ωB97X-D3(BJ) run on transition state of the gas-phase protolysis RuCp2 + CH3CH2OH → Ru(CH3CH2O)Cp + CpH, singlet pathway finished: distance between the Ru and C atoms of the bond being broken = 2.23 Å, Mayer bond order of the breaking Ru–C bond = 1.09, distance between the H and O atoms of the bond being broken = 1.32 Å, Mayer bond order of the breaking H–O bond = 0.31, r_Ru–O (forming bond) = 2.04 Å, Mayer bond order of the forming Ru-O bond = 0.42